Calculated properties

At the r2SCAN level, Ti-doped tetragonal Hf₀.₅Zr₀.₅O₂ (P42/nmc) with 6.25% of the cation sites substituted (epitaxial constraint: polar phase (001), biaxial strain -1%, orientation of lowest energy for this phase, 1 SQS, Hf₁₅Zr₁₅Ti₂O₆₄) (remark: not checked against measurements; the tetragonal cell has distorted in this method) shows a minimum pseudocubic lattice parameter of 4.980 Å, an intermediate pseudocubic lattice parameter of 5.130 Å and a largest of the three pseudocubic cell lengths of 5.212 Å.
At the LDA level, monoclinic Hf₀.₅Zr₀.₅O₂, space group P21/c, doped with aluminum (6.25% of cation sites) and containing 1.56% compensating oxygen vacancies (epitaxial constraint: polar phase (001), biaxial strain 0%, orientation of lowest energy for this phase, 1 SQS, Hf₁₅Zr₁₅Al₂O₆₃) (remark: not checked against measurements) shows a minimum pseudocubic lattice parameter of 4.977 Å, an intermediate pseudocubic lattice parameter of 5.179 Å and a largest of the three pseudocubic cell lengths of 5.214 Å.
At the r2SCAN level, the antipolar Pbca phase of Hf₀.₅Zr₀.₅O₂ with In and Ta substituted on 12.5% and 12.5% of the cation sites, respectively (unstressed, disorder represented by a single Hf₁₂Zr₁₂In₄Ta₄O₆₄ quasirandom cell) (remark: not checked against measurements) shows a minimum pseudocubic lattice parameter of 5.015 Å, an intermediate pseudocubic lattice parameter of 5.077 Å and a largest of the three pseudocubic cell lengths of 5.237 Å.
According to r2SCAN, HfO₂ (Pbcn, SG 60) with manganese at 3.12% of cation sites, charge neutrality being kept by oxygen vacancies at 1.56% of oxygen sites (unstressed, disorder represented by a single Hf₃₁MnO₆₃ quasirandom cell) (remark: not checked against measurements) has a minimum pseudocubic lattice parameter of 4.906 Å, an intermediate pseudocubic lattice parameter of 5.227 Å and a largest of the three pseudocubic cell lengths of 5.733 Å.
At the r2SCAN level, HfO₂ (Pbcn, SG 60) with barium at 3.12% of cation sites, charge neutrality being kept by oxygen vacancies at 1.56% of oxygen sites (epitaxial constraint: polar phase (001), biaxial strain +1%, orientation of lowest energy for this phase, 1 SQS, Hf₃₁BaO₆₃) (remark: not checked against measurements) shows a minimum pseudocubic lattice parameter of 5.083 Å, an intermediate pseudocubic lattice parameter of 5.322 Å and a largest of the three pseudocubic cell lengths of 5.598 Å.
At the LDA level, Y-doped antipolar orthorhombic Pbca Hf₀.₅Zr₀.₅O₂ with 6.25% Y on the cation sites and 1.56% charge-compensating O vacancies on the O sites (epitaxial constraint: polar phase (001), biaxial strain -1%, orientation of lowest energy for this phase, 1 SQS, Hf₁₅Zr₁₅Y₂O₆₃) (remark: not checked against measurements) shows a minimum pseudocubic lattice parameter of 4.962 Å, an intermediate pseudocubic lattice parameter of 5.070 Å and a largest of the three pseudocubic cell lengths of 5.155 Å.
At the r2SCAN level, Sc-doped polar orthorhombic Hf₀.₅Zr₀.₅O₂ (Pca2₁) with Sc on 6.25% of cation sites and charge-compensating vacancies on 1.56% of O sites (epitaxial constraint: polar phase (001), biaxial strain -1%, orientation of lowest energy for this phase, 1 SQS, Hf₁₅Zr₁₅Sc₂O₆₃) (remark: not checked against measurements) shows a minimum pseudocubic lattice parameter of 5.000 Å, an intermediate pseudocubic lattice parameter of 5.120 Å and a largest of the three pseudocubic cell lengths of 5.204 Å.
According to LDA, m-HfO₂ (space group P21/c) with uncompensated oxygen vacancies at 6.25% of oxygen sites (unstrained Hf₃₂O₆₀ supercell) (remark: not checked against measurements) has a minimum pseudocubic lattice parameter of 5.033 Å, an intermediate pseudocubic lattice parameter of 5.148 Å and a largest of the three pseudocubic cell lengths of 5.168 Å.
At the r²SCAN+rVV10 level, tetragonal (P42/nmc) ZrO2 with Ti on 6.25% of the cation sites (clamped to the polar phase's (001) plane at -3% biaxial strain, in its own lowest orientation, one quasi-random Zr30Ti2O64 cell) (remark: not checked against measurements) shows a minimum pseudocubic lattice parameter of 4.889 Å, an intermediate pseudocubic lattice parameter of 5.106 Å and a largest of the three pseudocubic cell lengths of 5.268 Å.
According to r²SCAN+rVV10, t-ZrO₂:Sr (P42/nmc) with 6.25% Sr on the cation sublattice and 3.12% charge-compensating V_O on the O sublattice (epitaxial constraint: polar phase (001), biaxial strain 0%, orientation of lowest energy for this phase, 1 SQS, Zr₃₀Sr₂O₆₂) (remark: not checked against measurements; the tetragonal cell is distorted, and is tetragonal only on average) has a minimum pseudocubic lattice parameter of 5.067 Å, an intermediate pseudocubic lattice parameter of 5.130 Å and a largest of the three pseudocubic cell lengths of 5.293 Å.
According to LDA, monoclinic (P21/c) ZrO2 with Mg on 3.12% of the cation sites and compensating vacancies on 1.56% of the O sites (clamped to the polar phase's (001) plane at 0% biaxial strain, in its own lowest orientation, one quasi-random Zr31MgO63 cell) (remark: not checked against measurements) has a minimum pseudocubic lattice parameter of 5.014 Å, an intermediate pseudocubic lattice parameter of 5.203 Å and a largest of the three pseudocubic cell lengths of 5.244 Å.
According to r2SCAN, monoclinic (P21/c) HfO2 (clamped to the polar phase's (011) plane at +1% biaxial strain, in its own lowest orientation) (remark: not checked against measurements) has a minimum pseudocubic lattice parameter of 5.001 Å, an intermediate pseudocubic lattice parameter of 5.220 Å and a largest of the three pseudocubic cell lengths of 5.299 Å.
According to r²SCAN+rVV10, tetragonal Hf₀.₅Zr₀.₅O₂ (P42/nmc) (epitaxial constraint: polar phase (011), biaxial strain -3%, orientation of lowest energy for this phase, 1 SQS, Hf₁₆Zr₁₆O₆₄) (remark: not checked against measurements; the tetragonal cell is distorted, and is tetragonal only on average) has a minimum pseudocubic lattice parameter of 5.093 Å, an intermediate pseudocubic lattice parameter of 5.134 Å and a largest of the three pseudocubic cell lengths of 5.376 Å.
At the PBEsol level, tetragonal (P42/nmc) Hf0.5Zr0.5O2 with Y on 3.12% of the cation sites, Sc on 3.12% of the cation sites and compensating vacancies on 1.56% of the O sites (stress-free, one quasi-random Hf15Zr15YScO63 cell) (remark: not checked against measurements) shows a minimum pseudocubic lattice parameter of 5.064 Å, an intermediate pseudocubic lattice parameter of 5.066 Å and a largest of the three pseudocubic cell lengths of 5.158 Å.
According to r2SCAN, t-ZrO₂:Be (P42/nmc) with 3.12% Be on the cation sublattice and 1.56% charge-compensating V_O on the O sublattice (epitaxial constraint: polar phase (111), biaxial strain -2%, orientation of lowest energy for this phase, 1 SQS, Zr₃₁BeO₆₃) (remark: not checked against measurements; the tetragonal cell is distorted, and is tetragonal only on average) has a minimum pseudocubic lattice parameter of 5.080 Å, an intermediate pseudocubic lattice parameter of 5.080 Å and a largest of the three pseudocubic cell lengths of 5.231 Å.
According to LDA, Sm-doped antipolar orthorhombic Pbca Hf₀.₅Zr₀.₅O₂ with 12.5% Sm on the cation sites and 3.12% charge-compensating O vacancies on the O sites (unstressed, disorder represented by a single Hf₁₄Zr₁₄Sm₄O₆₂ quasirandom cell) (remark: not checked against measurements) has a minimum pseudocubic lattice parameter of 5.049 Å, an intermediate pseudocubic lattice parameter of 5.095 Å and a largest of the three pseudocubic cell lengths of 5.189 Å.
According to LDA, Ba-doped antipolar orthorhombic Pbca ZrO₂ with 3.12% Ba on the cation sites and 1.56% charge-compensating O vacancies on the O sites (epitaxial constraint: polar phase (111), biaxial strain +1%, orientation of lowest energy for this phase, 1 SQS, Zr₃₁BaO₆₃) (remark: not checked against measurements) has a minimum pseudocubic lattice parameter of 5.025 Å, an intermediate pseudocubic lattice parameter of 5.083 Å and a largest of the three pseudocubic cell lengths of 5.253 Å.
According to r2SCAN, Ge-doped antipolar orthorhombic Pbca ZrO₂ with 6.25% of the cation sites occupied by Ge (epitaxial constraint: polar phase (111), biaxial strain -2%, orientation of lowest energy for this phase, 1 SQS, Zr₃₀Ge₂O₆₄) (remark: not checked against measurements) has a minimum pseudocubic lattice parameter of 5.007 Å, an intermediate pseudocubic lattice parameter of 5.051 Å and a largest of the three pseudocubic cell lengths of 5.232 Å.
According to r²SCAN+rVV10, N:Hf₀.₅Zr₀.₅O₂ (antipolar Pbca, N on 6.25% of anion sites, compensating V_O on 3.12% of O sites) (unstressed, disorder represented by a single Hf₁₆Zr₁₆O₅₈N₄ quasirandom cell) (remark: not checked against measurements) has a minimum pseudocubic lattice parameter of 5.027 Å, an intermediate pseudocubic lattice parameter of 5.099 Å and a largest of the three pseudocubic cell lengths of 5.208 Å.
At the r²SCAN+rVV10 level, antipolar orthorhombic (Pbca) ZrO2 with N on 3.12% of the anion sites and compensating vacancies on 1.56% of the O sites (stress-free, Zr32O61N2 cell) (remark: not checked against measurements) shows a minimum pseudocubic lattice parameter of 5.039 Å, an intermediate pseudocubic lattice parameter of 5.105 Å and a largest of the three pseudocubic cell lengths of 5.257 Å.
At the LDA level, monoclinic (P21/c) Hf0.5Zr0.5O2 with Er on 6.25% of the cation sites and compensating vacancies on 1.56% of the O sites (clamped to the polar phase's (001) plane at +2% biaxial strain, in its own lowest orientation, one quasi-random Hf15Zr15Er2O63 cell) (remark: not checked against measurements) shows a minimum pseudocubic lattice parameter of 5.111 Å, an intermediate pseudocubic lattice parameter of 5.115 Å and a largest of the three pseudocubic cell lengths of 5.310 Å.
According to LDA, tetragonal ZrO₂ (P42/nmc) (polar-phase (111) in-plane lattice, ε_∥ = +2%, this phase in its lowest-energy epitaxial orientation) (remark: not checked against measurements) has a minimum pseudocubic lattice parameter of 5.066 Å, an intermediate pseudocubic lattice parameter of 5.068 Å and a largest of the three pseudocubic cell lengths of 5.169 Å.
At the r²SCAN+rVV10 level, monoclinic Hf₀.₅Zr₀.₅O₂, space group P21/c, doped with barium (3.12% of cation sites) and containing 1.56% compensating oxygen vacancies (epitaxial constraint: polar phase (001), biaxial strain +1%, orientation of lowest energy for this phase, 1 SQS, Zr₁₆Hf₁₅BaO₆₃) (remark: not checked against measurements) shows a minimum pseudocubic lattice parameter of 5.093 Å, an intermediate pseudocubic lattice parameter of 5.234 Å and a largest of the three pseudocubic cell lengths of 5.325 Å.
At the LDA level, polar orthorhombic HfO₂ with Si substituting for 6.25% of the cations (epitaxial constraint: polar phase (001), biaxial strain -2%, orientation of lowest energy for this phase, 1 SQS, Hf₃₀Si₂O₆₄) (remark: not checked against measurements) shows a minimum pseudocubic lattice parameter of 4.849 Å, an intermediate pseudocubic lattice parameter of 5.043 Å and a largest of the three pseudocubic cell lengths of 5.103 Å.
According to PBEsol, polar orthorhombic HfO₂ with Ti substituting for 6.25% of the cations (epitaxial constraint: polar phase (111), biaxial strain +1%, orientation of lowest energy for this phase, 1 SQS, Hf₃₀Ti₂O₆₄) (remark: not checked against measurements) has a minimum pseudocubic lattice parameter of 5.016 Å, an intermediate pseudocubic lattice parameter of 5.040 Å and a largest of the three pseudocubic cell lengths of 5.249 Å.
At the PBEsol level, Y-doped antipolar orthorhombic Pbca ZrO₂ with 6.25% Y on the cation sites and 1.56% charge-compensating O vacancies on the O sites (epitaxial constraint: polar phase (001), biaxial strain +1%, orientation of lowest energy for this phase, 1 SQS, Zr₃₀Y₂O₆₃) (remark: not checked against measurements) shows a minimum pseudocubic lattice parameter of 5.005 Å, an intermediate pseudocubic lattice parameter of 5.116 Å and a largest of the three pseudocubic cell lengths of 5.318 Å.
According to r2SCAN, Co-doped antipolar orthorhombic Pbca Hf₀.₅Zr₀.₅O₂ with 6.25% Co on the cation sites and 3.12% charge-compensating O vacancies on the O sites (unstressed, disorder represented by a single Hf₁₅Zr₁₅Co₂O₆₂ quasirandom cell) (remark: not checked against measurements) has a minimum pseudocubic lattice parameter of 5.017 Å, an intermediate pseudocubic lattice parameter of 5.098 Å and a largest of the three pseudocubic cell lengths of 5.237 Å.
According to r²SCAN+rVV10, monoclinic HfO₂, space group P21/c, doped with scandium (6.25% of cation sites) and containing 1.56% compensating oxygen vacancies (unstressed, disorder represented by a single Hf₃₀Sc₂O₆₃ quasirandom cell) (remark: not checked against measurements) has a minimum pseudocubic lattice parameter of 5.099 Å, an intermediate pseudocubic lattice parameter of 5.174 Å and a largest of the three pseudocubic cell lengths of 5.264 Å.
At the LDA level, Mg-doped antipolar orthorhombic Pbca HfO₂ with 3.12% Mg on the cation sites and 1.56% charge-compensating O vacancies on the O sites (epitaxial constraint: polar phase (111), biaxial strain -3%, orientation of lowest energy for this phase, 1 SQS, Hf₃₁MgO₆₃) (remark: not checked against measurements) shows a minimum pseudocubic lattice parameter of 4.904 Å, an intermediate pseudocubic lattice parameter of 4.965 Å and a largest of the three pseudocubic cell lengths of 5.113 Å.
According to r²SCAN+rVV10, t-Hf₀.₅Zr₀.₅O₂:La (P42/nmc) with 6.25% La on the cation sublattice and 1.56% charge-compensating V_O on the O sublattice (epitaxial constraint: polar phase (001), biaxial strain -2%, orientation of lowest energy for this phase, 1 SQS, Hf₁₅Zr₁₅La₂O₆₃) (remark: not checked against measurements) has a minimum pseudocubic lattice parameter of 4.965 Å, an intermediate pseudocubic lattice parameter of 5.157 Å and a largest of the three pseudocubic cell lengths of 5.176 Å.
At the r2SCAN level, t-Hf₀.₅Zr₀.₅O₂:Mg (P42/nmc) with 3.12% Mg on the cation sublattice and 1.56% charge-compensating V_O on the O sublattice (epitaxial constraint: polar phase (111), biaxial strain -3%, orientation of lowest energy for this phase, 1 SQS, Zr₁₆Hf₁₅MgO₆₃) (remark: not checked against measurements; the tetragonal cell is distorted, and is tetragonal only on average) shows a minimum pseudocubic lattice parameter of 5.124 Å, an intermediate pseudocubic lattice parameter of 5.128 Å and a largest of the three pseudocubic cell lengths of 5.276 Å.
According to LDA, tetragonal (P42/nmc) ZrO₂ doped with Ta on 12.5% of the cation sites and charge-compensating vacancies on 3.12% of the cation sites (unstressed, disorder represented by a single Zr₂₇Ta₄O₆₄ quasirandom cell) (remark: not checked against measurements) has a minimum pseudocubic lattice parameter of 5.022 Å, an intermediate pseudocubic lattice parameter of 5.035 Å and a largest of the three pseudocubic cell lengths of 5.117 Å.